Computed values

We ran HSE06 hybrid DFT on a neutral native Y interstitial (Y_i) in Y4Sb3S in No. 65 (32-atom supercell) and found that its near-Fermi-level density of states (DOS, window half-width ≈ 0.4 eV) is 0.296 states/eV per atom.
We ran DFT (PBEsol) on the (100) intermetallic Nb6VPt surface in No. 139 (6.8 Å thick film) and found that its work function Φ is 4.5 eV.